{"compound": "gas-phase dissociative electron attachment e⁻ + n-C6H14 → CH3CH2CH2CH2CH2⁻ + CH3", "system": "parent molecule: hexane", "method": "CCSD(T)//ωB97X-D3(BJ)", "remark": "not checked against measurements", "thermochemical reaction threshold ΔE(0 K) [eV]": 3.76}
{"compound": "loss of H⁻ from C2HF3 on gas-phase electron attachment to leave neutral C2F3", "system": "parent molecule: trifluoroethylene", "method": "CCSD(T)//ωB97X-D3(BJ)", "remark": "not checked against measurements", "thermochemical reaction threshold ΔE(0 K) [eV]": 4.30}